Simulation summary

pentahydroborite (CaB$_2$O(OH)$_6$·2H$_2$O) / r2SCAN+rVV10 / bulk modulus B$_0$ 51 GPa
Ba$_2$Cu(BO$_3$)$_2$ (space group No. 12) / r2SCAN shifted to the HSE06 gap / refractive index extrapolated to infinite wavelength 1.80 / optical dielectric constant 3.23 / refractive index n (λ = 589 nm) 1.84 / long-wavelength refractive-index anisotropy 0.183 / refractive-index anisotropy at 589 nm 0.242 / Abbe number 24
TiCrSi (space group No. 62) / r2SCAN / Ti 3d contribution to N(E$_F$) in states per eV per Ti atom 0.67 / Cr 3d contribution to N(E$_F$) in states per eV per Cr atom 0.68 / Si 3p contribution to N(E$_F$) in states per eV per Si atom 0.13
Ca$_2$NiSn$_8$ (space group No. 123) / r2SCAN / N(E$_F$) with SOC 0.37 per eV per atom
Fr$_2$ReF$_7$ (space group No. 15) / r2SCAN / avg. Bader charge (Fr) 0.96 e / avg. Bader charge (Re) 2.90 e / avg. Bader charge (F) -0.69 e
Na2PmYF8 (space group I-4m2) / r2SCAN / ΔH$_f$ -3.97 eV atom⁻¹
NbNiAuAl (space group No. 99) / r2SCAN (remark: metallic, and in good metals electrons carry most of the heat) / B/G ratio 3.07 / speed of sound (longitudinal) 4.92 km/s / transverse elastic wave velocity v$_t$ 2.35 km/s / average acoustic velocity 2.64 km/s / Debye temperature θ$_D$ 320 K / minimum phonon thermal conductivity 0.89 W/(m·K)
TaNb$_2$Mo$_3$ (space group No. 123) / r2SCAN / maximum ρλ over the transport axes 8.54 ×10⁻¹⁶ Ω m²
Ti$_2$Nb$_2$Rh (space group No. 139) / r2SCAN / nearest-neighbour bond length d(Ti–Rh) 2.72 angstrom / Nb–Nb nearest-neighbor distance 2.78 angstrom
Mg$_2$Rh$_3$Ga$_2$ (space group No. 12) / r2SCAN / width of the photon-energy range with hyperbolic dispersion 0.00 eV / interband ε$_2$ averaged over 800–2500 nm 30
TiNi$_2$Zn (space group No. 123) / r2SCAN / bare plasma frequency ω$_{pl}$ 4.63 eV / RMS Fermi velocity 3.75 ×10⁵ m/s / figure of merit ρ$_{0λ}$ 9.05 ×10⁻¹⁶ Ω m² / lowest free-carrier plasma energy 4.30 eV / highest plasma frequency ω$_p$ in any direction 4.79 eV / resistivity–mean free path product along the best axis 8.43 ×10⁻¹⁶ Ω m²
MgTaRhIr (space group No. 119) / r2SCAN / unscreened plasma energy of the conduction electrons 4.64 eV / minimum unscreened ħω_p over polarizations 1.59 eV / lowest plasmon frequency 17.88 eV / solar absorptance of an opaque sample 43 % / VLT (10 nm film) 20 % / width of the photon-energy range with hyperbolic dispersion 0.00 eV
Y$_2$MgGa$_2$ (space group No. 127) / r2SCAN / avg. Bader vol. (Y) 18.1 Å³ / avg. Bader vol. (Mg) 13.4 Å³ / avg. Bader vol. (Ga) 33.6 Å³
HfZrBiSb (space group P-6m2) / r2SCAN+rVV10 / unscreened plasma energy of the conduction electrons 2.31 eV / minimum unscreened ħω_p over polarizations 1.82 eV / lowest plasmon frequency 17.05 eV / solar absorptance of an opaque sample 48 % / VLT (10 nm film) 30 % / width of the photon-energy range with hyperbolic dispersion 0.00 eV
AlB$_{12}$C$_2$ (space group No. 8) / r2SCAN / shear modulus of elasticity 210 GPa / modulus of elasticity 483 GPa / Poisson's ratio ν 0.15 / volumetric mass density 2.61 g/cm3 / bulk modulus −V(∂P/∂V) 230 GPa / Ranganathan–Ostoja-Starzewski anisotropy index 0.17
Pa$_2$MgIr$_2$ (space group No. 127) / r2SCAN / imaginary dielectric function ε$_2$ (interband only) at 3 eV 17 / imaginary dielectric function ε$_2$ (interband only) at 5 eV 12
CuCmOTe (space group No. 129) / r2SCAN shifted to the HSE06 gap / refractive index extrapolated to infinite wavelength 2.84 / optical dielectric constant 8.08 / refractive index n (λ = 589 nm) 3.14 / long-wavelength refractive-index anisotropy 0.034 / refractive-index anisotropy at 589 nm 0.081 / lowest photon energy with direct absorption coefficient α$_{dir}$ ≥ 1 μm⁻¹ 2.35 eV
MoCoIr$_2$ (space group No. 38) / r2SCAN / avg. Bader vol. (Mo) 12.1 Å³ / avg. Bader vol. (Co) 10.6 Å³ / avg. Bader vol. (Ir) 16.0 Å³
Nb2Co2Pd (space group P4/mbm) / r2SCAN / principal component of the electric field gradient at the niobium site -3.70 ×10²¹ V/m² / Nb-site field-gradient asymmetry parameter 0.80 / magnitude of the Nb quadrupole coupling constant 28.6 MHz / max. NQR freq. (Nb) 4.52 MHz / principal component of the electric field gradient at the cobalt site 6.86 ×10²¹ V/m² / Co-site field-gradient asymmetry parameter 0.17
Mg$_3$In$_4$Sn$_2$ (space group No. 15) / r2SCAN / tin 5p occupation number per atom 2.9 / occupied Sn 5p band centre relative to E$_F$ -3.00 eV
O3-NaCoO$_2$ / r2SCAN+U / bulk modulus B$_0$ 159 GPa
SrAu$_2$Al$_2$ (space group No. 129) / r2SCAN / principal component of the electric field gradient at the strontium site 1.84 ×10²¹ V/m² / Sr-site field-gradient asymmetry parameter 0.00 / magnitude of the Sr quadrupole coupling constant 13.6 MHz / max. NQR freq. (Sr) 2.26 MHz
La$_2$AgSe (space group No. 63) / r2SCAN+rVV10 / avg. Bader charge (La) 1.43 e / avg. Bader charge (Ag) -1.31 e / avg. Bader charge (Se) -1.54 e
Y6CuTe2 (space group P-62m) / r2SCAN+rVV10 / yttrium 4d occupation number per atom 2.2 / occupied Y 4d band centre relative to E$_F$ -1.57 eV / copper 3d occupation number per atom 9.6 / occupied Cu 3d band centre relative to E$_F$ -3.41 eV / tellurium 5s occupation number per atom 1.6 / occupied Te 5s band centre relative to E$_F$ -12.56 eV